Within r2SCAN+rVV10, the reaction Hf-O-H* + Hf(NMe2)4 → Hf-O-Hf(NMe2)3* + HNMe2 (next cycle's ligand exchange; following O-H* + HfCl4 → O-HfCl3* + HCl and then O-HfCl3* + H2O → O-HfCl2(OH)* + HCl and then O-HfCl2(OH)* + H2O → O-HfCl(OH)2* + HCl and then O-HfCl(OH)2* + H2O → O-Hf(OH)3* + HCl; the grafted Hf is bonded to one O and one OH of the surface) on α-cristobalite SiO2(101) with 4.9 single silanols per nm² (1.63 nm² cell) (remark: other bonds change too) is found to have a d(H–N) at the TS (bond formed) of 1.53 Å, a d(Hf–O) at the TS (bond formed) of 2.38 Å, a TS bond length of the O–H bond that is cleaved of 1.08 Å, a TS bond length of the Hf–N bond that is cleaved of 2.16 Å and a lower bound on ν$_{imag}$ at the transition state of 141 1/cm.